BEEF-vdW gives the Nb4InTe4Se4 (001) surface (#216) (16.5 Å slab) a calculated E_g of 0.00 eV. B1WC gives Zr2O2TeS (#74) a calculated E_g of 1.89 eV. r2SCAN+rVV10 predicts that a two-dimensional crystal of Ni5AlSe2 (#139) (2L) has a calculated E_g of 0.00 eV. SOGGA gives the (100) surface of Cd4SnS5 (I4/mmm) (7.7 Å film) a calculated E_g of 0.46 eV. N12-SX gives Ca2Pb4TeSe3S2 (Pmm2) a calculated E_g of 1.25 eV. DFT-HSE06 gives ordered MgZr0.5Ti0.5O3 (#146) a calculated E_g of 5.43 eV. DFT-r2SCAN gives the (100) surface of IrB2 (Pmmn) (6.3 Å film) a calculated E_g of 0.00 eV. r2SCAN+D3(BJ)-ATM predicts that the (001) surface of AgCu4 (C2/m) (8.2 Å film) has a calculated E_g of 0.00 eV.